Cr2Ru2N (space group R-3m, no. 166) by r2SCAN meta-GGA → quadrupole coupling size (Ru) 10.8 MHz, highest NQR line (Ru) 2.87 MHz, field gradient Vzz (N) 0.56 ×10²¹ V/m², field gradient's asymmetry (N) 0.29, quadrupole coupling size (N) 0.276 MHz, highest NQR line (N) 0.227 MHz
Y2NpN4 (space group Pbam, no. 55) by HSE06 hybrid DFT → theoretical band gap 2.18 eV
MnAlW2O8 (space group P-1, no. 2) by HSE06 hybrid DFT → theoretical band gap 1.02 eV
La2Ag3Au2 (space group C2/m, no. 12) by r2SCAN meta-GGA → electrons per atom (filled shells, La 5d) 2.3, band centre from the Fermi level (filled shells, La 5d) -2.47 eV, electrons per atom (filled shells, La 4f) 0.2, band centre from the Fermi level (filled shells, La 4f) -2.64 eV, electrons per atom (filled shells, Ag 4d) 9.8, band centre from the Fermi level (filled shells, Ag 4d) -4.88 eV
CsTlHgBr4 (space group P21/m, no. 11) by r2SCAN+rVV10 → electron density of states mass 1.2 m_e, effective density of conduction states at 300 K 3.5e+19 per cm³, distance to the next conduction band 0.46 eV, hole mass 2.2 m_e, hole density of states mass 3.6 m_e, effective density of valence states at 300 K 1.7e+20 per cm³
Cs2AgAlCl6 (space group P-3m1) by r2SCAN+rVV10 → distance to the next valence band 0.00 eV
La2Ni4AgSn3 (space group P-4m2, no. 115) by r2SCAN meta-GGA → density 8.11 g/cm³
Ba5SrSb4 (space group C2/m) by r2SCAN+rVV10 → nearest neighbours (Ba–Sb) 3.40 Å, nearest neighbours (Sr–Sb) 3.53 Å
YbBO2(OH) (space group P21/c, no. 14) by r2SCAN meta-GGA → mean Bader charge (Yb) 1.67 e, mean Bader charge (H) 0.63 e, mean Bader charge (B) 2.40 e, mean Bader charge (O) -1.57 e
BaNiIn2 (space group Cmcm, no. 63) by r2SCAN meta-GGA → volume 25.9 Å³ per atom
Y7Pd2Zn (space group P4/mbm, no. 127) by r2SCAN meta-GGA → formation energy -0.46 eV per atom
MgPd14Cu (space group Amm2, no. 38) by r2SCAN meta-GGA → field gradient Vzz (Mg) -0.48 ×10²¹ V/m², field gradient's asymmetry (Mg) 0.98, quadrupole coupling size (Mg) 2.33 MHz, highest NQR line (Mg) 0.619 MHz, field gradient Vzz (Cu) 2.63 ×10²¹ V/m², field gradient's asymmetry (Cu) 0.17
SrCoCmO4 (space group I4mm, no. 107) by HSE06 hybrid DFT → theoretical least direct gap 2.69 eV, theoretical band gap with spin-orbit coupling 2.32 eV
SnF3 (space group P-1, no. 2) by r2SCAN+rVV10 → nearest neighbours (Sn–F) 1.93 Å
PdPt9Ga2 (space group P4/mmm) by r2SCAN meta-GGA → electrons per atom (filled shells, Ga 4p) 2.1, band centre from the Fermi level (filled shells, Ga 4p) -5.10 eV
RbBiPo2 (space group R-3m, no. 166) by r2SCAN+rVV10 → nearest neighbours (Bi–Po) 3.24 Å, nearest neighbours (Rb–Po) 3.71 Å
Tl2PbP2O7 (space group R32, no. 155) by r2SCAN meta-GGA → volume 17.0 Å³ per atom
TiOF (space group Pmmn, no. 59) by r2SCAN+U+rVV10 → hole mass (along a) 6.0 m_e, hole mass (along b) 9.0 m_e
NaTl2PbBr5 (space group Cmc21, no. 36) by r2SCAN+rVV10 → mean Bader basin volume (Na) 9.8 Å³, mean Bader basin volume (Tl) 32.3 Å³, mean Bader basin volume (Pb) 25.6 Å³, mean Bader basin volume (Br) 38.7 Å³
ScNbO4 (space group Pnc2, no. 30) by r2SCAN meta-GGA → distance to the next valence band 0.01 eV
C4H2KN5O6 (space group P21/c) by r2SCAN+rVV10 → elastic constant (C46) -2.5 GPa
Sr2UNpN6 (space group C2/m, no. 12) by r2SCAN meta-GGA → plasma frequency 2.66 eV, rms Fermi velocity 2.91 ×10⁵ m/s, resistivity times mean free path 21.3 ×10⁻¹⁶ Ω m², lowest plasma frequency 1.96 eV, highest plasma frequency 2.98 eV, resistivity times mean free path along best axis 18.3 ×10⁻¹⁶ Ω m²
La5NbN6 (space group C2/m) by r2SCAN meta-GGA → shear modulus 77.0 GPa, Young's modulus 196 GPa, Poisson ratio 0.27, density 7.29 g/cm³, hydrostatic bulk modulus 145 GPa, universal anisotropy index 0.04
MgNi2H3 (space group Cmce) by r2SCAN meta-GGA → interband ε2 (3 eV) 11, interband ε2 (5 eV) 6.6